With r2SCAN+rVV10, we obtain for Ca$_{3}$Sb$_{2}$O [Cmcm] a reflectivity difference ΔR between polarisations at λ = 633 nm of 83 points, an average interband ε$_{2}$ from 800 to 2500 nm of 1.4, a volume-normalized absorption cross-section of a small spherical particle in water, averaged over λ = 700–1350 nm of 12.2 μm² per μm³ and a volume-normalized absorption cross-section of a small spherical particle in water, averaged over λ = 400–700 nm of 22.6 μm² per μm³.

With r2SCAN+U, we obtain for Co$_{2}$FeO$_{4}$ [Imma] a phonon mean free path at 50% cumulative lattice thermal conductivity at 300 K (BTE, r2SCAN+U) of 190.2 nm, a Γ$_{4ph}$/Γ$_{total}$ of heat-carrying phonons at 300 K (r2SCAN+U, BTE) of 3.4 % and a proportion of r2SCAN+U κ$_{lat}$ remaining with grain-boundary scattering in 50 nm grains at 300 K of 30.6 %.

With linear response in r2SCAN, we obtain for CaZn2 [Imma] a λ$_{ep}$ (r2SCAN) of 0.38.

With r2SCAN+rVV10, we obtain for the (21$\bar{3}$4) facet of InSnTe$_{2}$ [R$\bar{3}$m] a WF of 4.42 eV.

With r2SCAN+rVV10, we obtain for CsYHgSe$_{3}$ [Cmcm] a magnetic moment per atom of 0.00 μ_B/atom.

With Meep, on r2SCAN+rVV10 with the gap of HSE06, we obtain for ScSbTe$_{3}$ [Pnma] a WGP extinction ratio at 193 nm of 11.6 dB and a wire grid polarizer transmission (193 nm) of 23 %.

Calculations on Na$_{3}$WN$_{3}$ [Cc] with DD-RSH-CAM with spin-orbit coupling yield a calculated excess of the smallest direct bandgap over the fundamental bandgap at the DD-RSH-CAM level of 0.00 eV.

Calculations on Bi6FeNb3O18 [P1] with DFT-HSE06 yield a calculated minimum direct energy gap of 3.74 eV.

Calculations on RbAgHfTe$_{3}$ [P2$_{1}$/m] with AMSET without the carriers' screening of phonons (r2SCAN's bands fitted to HSE06's, with spin-orbit coupling) yield a polar optical phonon (POP) fraction of intrinsic electron scattering at 600 K of 98 %, a thermoelectric power factor (PF) anisotropy ratio, best/worst axis, with electron doping optimised for the best axis (AMSET, T = 600 K) of 222.2, an AMSET-calculated best-axis power factor (PF) at 600 K, maximized over electron concentration of 12.7 μW/(cm K²), an electron conductivity σ$_{n}$ at 600 K (10¹⁹ electrons/cm³, AMSET) of 16 S/cm and a μ$_{e}$ (n = 10¹⁹ cm⁻³, 600 K, AMSET) of 10 cm2/V·s.

Calculations on GaSiO$_{3}$ [P$\bar{3}$1m] (temperature: 300) with DFT-HSE06 yield a component of the lattice thermal conductivity tensor along c at 300 K (DFT-HSE06, BTE) of 30.80 W/mK.

With DFT-PBEsol, we obtain for the (11$\bar{2}$1) facet of Zr$_{5}$Te$_{6}$ [P$\bar{3}$m1] an E$_{surf}$ of 0.84 J m⁻².

With r2SCAN+rVV10, we obtain for NaSn$_{4}$S$_{8}$ [C2/m] an intraband plasma frequency for b-axis polarisation of 2.99 eV, a plasma frequency for light polarized along c of 2.05 eV and an ω$_{p}$ (maximum over directions) of 2.99 eV.

With DFT-r2SCAN, we obtain for Bi$_{2}$Ta$_{3}$S$_{6}$ [P6$_{3}$/mcm] a bulk modulus B of 76 GPa.

Calculations on Cu$_{2}$ZrSe$_{2}$S [C2/m] with phonons at Γ and the response to a field (r2SCAN) yield a DC dielectric constant specified in the AMSET settings of 14.9 and a ħω_po of 27 meV.

Calculations on Al8As7P [F-43m] with r2SCAN+rVV10 yield a κ$_{ph}$,a (300 K, r2SCAN BTE) of 64.57 W/mK, a κ$_{L}$ along b at 300 K (r2SCAN, phonon BTE) of 64.57 W/mK, a c-axis lattice thermal conductivity at 300 K from the Boltzmann transport equation with r2SCAN of 64.57 W/mK, a phonon MFP at 50% of cumulative κ$_{L}$ at 300 K from the Boltzmann transport equation with r2SCAN of 495.5 nm, a r2SCAN-BTE orientationally averaged lattice thermal conductivity at 300 K in the isotopically pure limit of 64.57 W/mK and a four-phonon scattering rate of heat-carrying phonons normalized to their total rate at 300 K (Boltzmann equation, r2SCAN functional) of 11.1 %.

Calculations on Ti3MoAl2 [P-3m1] with isotropic Eliashberg theory in r2SCAN yield an isotropic Eliashberg T$_{c}$ of 0.0 K.

Calculations on delafossite AgInO$_{2}$ with BSE on r2SCAN yield a linear dichroism at the O 1s absorption edge of 1.205 Mb and a Bethe-Salpeter exciton binding energy E$_{b}$ of the first O 1s absorption peak of -1.8 eV.

With DFT-r2SCAN, we obtain for MnPd$_{6}$Tl [I4mm] a calculated energy band gap of 0.00 eV.

Calculations on sillenite Bi$_{12}$ZnO$_{20}$ with DFT-r2SCAN yield a ρ of 9.35 g/cm³, a formation energy ΔE$_{cp}$ relative to the most competing phases of 58 meV/atom, an E$_{coh}$ of 3.81 eV atom⁻¹ and a total density of states (TDOS) at E$_{F}$ of 0.52 per eV per atom.

With r2SCAN+U, we obtain for V7O13 [P-1] a bulk modulus B of 208 GPa.

With DFT-HSE06, we obtain for LiCaAl$_{3}$N$_{4}$ [I4$_{1}$/a] a calculated minimum direct energy gap of 4.55 eV.

With r2SCAN+rVV10, we obtain for the (010) facet of ZrNbO$_{4}$ [C2/m] an ionization energy of 3.75 eV.

Calculations on Ba$_{3}$O$_{2}$ [I4$_{1}$md] with DFT-r2SCAN yield an enthalpy of formation of -2.15 eV atom⁻¹.

With r2SCAN+rVV10, from the Fermi surface, we obtain for Rb$_{2}$HgAsI$_{6}$ [Fm$\bar{3}$m] a mean plasma frequency of 2.77 eV.